Computed values

Formula; Symmetry; System; Method; Remark; VBM depth below vacuum [eV]
La2FePdO6; R-3; (11-20) surface, 8.5 Å film; r2SCAN; not the ground state; 5.30